Q: What does TASK give for a Ge vacancy near the SiO2/Si0.75Ge0.25(110) interface (Si0.75Ge0.25 strained to Si) (4.8 Å into Si0.75Ge0.25 from interface no. 1, site having 1 Ge and 3 Si atoms as bonding partners) (remark: one site in one model; the carrier is trapped on other atoms nearby; the same calculation in HSE06 missed its lab check)?
A: The defect transition level (-1/-2) above E_V of Si0.75Ge0.25 is 0.48 eV.

Task: estimate the TASK result for Pt on Si's site near the interface of pseudomorphic Si0.75Ge0.25 on Si(001) (2.1 Å into the Si0.75Ge0.25 from interface 1, at a site bonded to 4 Si) (remark: one site in one model).
Answer: defect transition level (0/-1) above E_V of Si0.75Ge0.25 0.53 eV